First-principles data

Crystal & Symmetry & System & Functional & Remark & Result & experiment \\
\hline
orthorhombic AlAuGa₂La & Imm2, #44 & - & SCAN+rVV10 & - & DOS within ~0.4 eV of EF 0.255 states/eV per atom & - \\
trigonal NbSSe & P3m1, #156 & 2/2 superlattice & r2SCAN+D3(BJ) & - & DOS within ~0.4 eV of EF 0.529 states/eV per atom & - \\
orthorhombic Cr₂Rh₅Ru₅ & Pmmm, #47 & 1/1 superlattice & DFT-PBEsol & - & mean atomic volume 13.1 Å3/atom & - \\
1T-LiTiS2 & P-3m1 & - & DFT-r2SCAN & - & theoretical density 3.111 g/cm3; mean distance to the closest neighbouring atom 2.493 Å; a-axis length 3.441 Å; cell parameter along the c axis 6.192 Å; mean Li–neighbor distance (6 nearest neighbors) 2.572 Å & a = 3.455, c = 6.195 Å \\
Cu2CrSbTe4 & R-3m & 1 + 1 superlattice & DFT-r2SCAN & - & theoretical density 5.409 g/cm3; mean distance to the closest neighbouring atom 2.546 Å; a-axis length 4.235 Å; cell parameter along the c axis 48.11 Å; mean Cr–neighbor distance (6 nearest neighbors) 2.809 Å; mean Sb–neighbor distance (6 nearest neighbors) 3.032 Å & - \\
hexagonal GeIr₂NbSiTi & P-6m2, #187 & 2/2 superlattice & DFT-r2SCAN & doubtful: the cell's symmetry or starting geometry may have kept it from a lower structure & formation energy per atom -0.76 eV/atom & - \\
monoclinic ordered Hf₀.₅Zr₀.₅Ge & P2₁/m, #11 & 4/4 superlattice & optB88-vdW & doubtful: it includes the strain energy of another functional's geometry & formation energy per atom -0.65 eV/atom & - \\
Cr3Sn & Pm-3n & - & r2SCAN+rVV10 & - & formation energy per atom 0.45 eV/atom & - \\
tetragonal NiRu & P4/nmm, #129 & - & MACE-MPA-0 (machine-learned potential) & - & mean atomic volume 12.6 Å3/atom & - \\
LaLuO3 & P2/c & 2 + 2 superlattice & DFT-HSE06 & - & mean La–neighbor distance (7 nearest neighbors) 2.514 Å; mean Lu–neighbor distance (7 nearest neighbors) 2.354 Å & - \\
orthorhombic ordered ZrIn₀.₅Al₀.₅ & Cmmm, #65 & - & r2SCAN+rVV10 & - & computed bandgap 0.00 eV & - \\
orthorhombic AgAuTi₂ & Pmm2, #25 & 1/1 superlattice & DFT (LDA) & doubtful: the result may owe much to the strain of another method's geometry & maximum local spin moment 0.506 μ_B & - \\